Simulation summary

With DFT (PBE), we obtain for a Ga-for-Zn substitution in ZnSiN$_2$ [P3m1, no. 156] (1/9 substitution) a unit-cell parameter a of 3.089 Å, a c-axis lattice parameter of 5.244 Å, an average distance from the dopant site to its 4 nearest neighbors of 1.945 Å and a per-atom volume change ΔV/V$_0$ of 0.583 %.
Calculations on Hg substituting for Ga in wurtzite GaP [P63mc] (1 in 18) with DFT (PBEsol) yield a substitution energy E$_{sub}$ of 1.8 eV.
Calculations on a neutral missing Se atom (site 1 of 2) in Pb$_4$Se$_3$Te [R$\bar{3}$m, no. 166] (simulation box of 32 atoms) with DFT (PBEsol) yield a calculated highest occupied to lowest unoccupied eigenvalue gap of 0.000 eV.
With MACE-MPA-0 (machine-learned potential), we obtain for ScNbO4 [C2/c] a heat of formation of -3.1 eV/atom.
With non-SCC DFTB (tight binding), we obtain for a (11$\bar{2}$0)-oriented CSi$_2$ surface [P3m1, no. 156] (8.0 Å thin film) a γ$_{surf}$ of 1.4 J m⁻².
Calculations on GeSi2C2 [R3m] with SevenNet-l3i5 (machine-learned potential) yield a Hill shear modulus of 78.32 GPa, an E$_{VRH}$ of 199.6 GPa, an elastic constant C$_{11}$ of 247.8 GPa, an elastic constant C$_{12}$ of 66.96 GPa, an elastic constant C$_{13}$ of 92.87 GPa and an elastic constant C$_{33}$ of 350.9 GPa.
With LAK, we obtain for a sheet of SnPt$_2$S$_2$TeSe$_3$ (remark: doubtful) an IP of 5.9 eV.
With RPBE+D3, we obtain for Cd2Zn2SiGeS8 [C2/m] a V/N of 20 A^3/atom.